Computed values

We ran r²SCAN on Sc3PtCu2 in P-3m1 and found that its states at Fermi level with spin-orbit coupling is 0.61 per eV per atom and its cohesive energy with spin-orbit coupling is 4.81 eV/atom.